First-principles data

La3NbO7 (space group Pnma), -1.2% (100) biaxial strain by DFT (PBEsol) (remark: doubtful) -> average electron effective mass 1.54 m_0
lithiotantite (LiTa3O8) by DFT (r2SCAN) (remark: doubtful: two programs disagree under PBEsol) -> average electron effective mass 1.76 m_0
Cs3K3H4F2 (space group C2) by DFT (LDA) (remark: doubtful) -> average electron effective mass 0.68 m_0
C6Cl4O2 (space group P21/c), at a pressure of 4.5 GPa by HSE06+D3(BJ) (remark: doubtful) -> average electron effective mass 2.22 m_0